* Au3InSb (space group P2/m), under uniaxial strain of +3% in the [001] direction: vdW-DF-cx DOS within ~0.2 eV of E_F 0.348 states/eV per atom
* Co3MoRu3Ti (space group Pm): SevenNet-l3i5 (machine-learned potential) lowest zone-center optical phonon frequency (negative if imaginary) 64.68 cm⁻¹